DFT results

According to LAK ΔSCF on r2SCAN geometries, an In atom (with a share of the trapped electrons; neighbours O at 2.08, 2.08 and 2.15 Å; nearest metal In at 2.97 Å; 2.36 Å from the defect) at an O vacancy holding one H (charge -1; as H on metal; the missing O was bonded to 4 In; nearest metals In at 1.7 Å, In at 2.4 Å, In at 2.4 Å, In at 2.8 Å and Zn at 3.4 Å) in amorphous In-Zn-O with In:Zn = 5:1 (remark: not checked against measurements; a learned potential made the glass; metals trap two of the electrons, and in HSE06 such forms are almost never as stable as charge +1; without the cell's charged background, about 0.2 eV higher per unit of positive charge) has a XPS chemical shift ΔEb of the In 3d level relative to its mean in the defect-free film of -0.31 eV.
According to HSE06 ΔSCF on r2SCAN geometries, an In atom (with a share of the trapped electrons; neighbours O at 2.13, 2.20, 2.24, 2.25 and 2.36 Å; nearest metal Ga at 2.97 Å; 2.1 Å from the defect) at an O vacancy with one H 2.4 Å away (charge -1; as H on metal; the missing O was bonded to 3 In and 1 Ga; the metals nearest to the vacant site are Ga at 1.4 Å, In at 1.9 Å, In at 2.1 Å, In at 2.5 Å and Ga at 3.4 Å) in amorphous InGaZnO4 (remark: not checked against measurements; a learned potential made the glass; it may ionize in a larger cell; metals trap two of the electrons, and in HSE06 such forms are almost never as stable as charge +1; without the cell's charged background, about 0.2 eV higher per unit of positive charge) has a XPS chemical shift ΔEb of the In 3d level relative to its mean in the defect-free film of -0.53 eV.
According to HSE06 ΔSCF on r2SCAN geometries, an In atom (neighbours O at 2.09, 2.10, 2.14, 2.17 and 2.49 Å; nearest metal Zn at 3.22 Å; 1.8 Å from the defect) at an O vacancy (charge +2; the missing O was bonded to 3 In; nearest metals In at 1.8 Å, In at 2.4 Å, In at 2.5 Å, In at 3.2 Å and In at 3.3 Å) in amorphous mixed oxide of indium, gallium and zinc in the atomic proportions 10:1:1 (remark: not checked against measurements; a learned potential made the glass; without the cell's charged background, about 0.2 eV higher per unit of positive charge) has a XPS chemical shift ΔEb of the In 3d level relative to its mean in the defect-free film of 0.67 eV.
According to LAK ΔSCF on r2SCAN geometries, an In atom (with a share of the trapped electrons; neighbours O at 2.16, 2.17, 2.18 and 2.26 Å; nearest metal In at 2.92 Å; 2.58 Å from the defect) at interstitial H (charge -1; as a hydroxyl; nearest metals In at 2.6 Å, In at 2.7 Å, In at 2.7 Å, In at 2.7 Å and In at 2.9 Å) in amorphous In₂O₃ (remark: not checked against measurements; a learned potential made the glass; it may ionize in a larger cell; metals trap two of the electrons, and in HSE06 such forms are almost never as stable as charge +1; without the cell's charged background, about 0.2 eV higher per unit of positive charge) has a XPS chemical shift ΔEb of the In 3d level relative to its mean in the defect-free film of -0.39 eV.
According to LAK ΔSCF on r2SCAN geometries, an In atom (neighbours O at 2.09, 2.12, 2.15, 2.21 and 2.28 Å; nearest metal Zn at 3.25 Å; 2.61 Å from the defect) at interstitial H (charge +1; as a hydroxyl; nearest metals In at 2.6 Å, In at 2.6 Å, In at 2.6 Å, In at 2.7 Å and Zn at 2.8 Å) in amorphous In-Zn-O with In:Zn = 2:1 (remark: not checked against measurements; a learned potential made the glass; includes a lasting rearrangement of the glass; without the cell's charged background, about 0.2 eV higher per unit of positive charge) has a XPS chemical shift ΔEb of the In 3d level relative to its mean in the defect-free film of 0.64 eV.
At the HSE06 ΔSCF on r2SCAN geometries level, an In atom (with a share of the trapped electrons; neighbours O at 2.09, 2.12, 2.27 and 2.54 Å; nearest metal Zn at 2.54 Å; 5.04 Å from the defect) at interstitial H (charge -1; as a hydroxyl; nearest metals Zn at 2.3 Å, Zn at 2.4 Å, Zn at 2.5 Å, Zn at 2.6 Å and In at 2.8 Å) in amorphous In-Ga-Zn oxide (In:Ga:Zn = 2:1:3) (remark: not checked against measurements; a learned potential made the glass; metals trap two of the electrons, and in HSE06 such forms are almost never as stable as charge +1; includes a lasting rearrangement of the glass; without the cell's charged background, about 0.2 eV higher per unit of positive charge) shows a XPS chemical shift ΔEb of the In 3d level relative to its mean in the defect-free film of -0.54 eV.
At the LAK ΔSCF on r2SCAN geometries level, an In atom (with a share of the trapped electrons; neighbours O at 2.11, 2.12, 2.24 and 2.39 Å; nearest metal Ga at 2.65 Å; 3.33 Å from the defect) at interstitial H (charge -1; as a hydroxyl; nearest metals In at 2.4 Å, Ga at 2.4 Å, In at 2.6 Å, In at 2.6 Å and In at 3.1 Å) in amorphous In-Ga-O with In:Ga = 2:1 (remark: not checked against measurements; a learned potential made the glass; metals trap two of the electrons, and in HSE06 such forms are almost never as stable as charge +1; includes a lasting rearrangement of the glass; without the cell's charged background, about 0.2 eV higher per unit of positive charge) shows a XPS chemical shift ΔEb of the In 3d level relative to its mean in the defect-free film of -0.48 eV.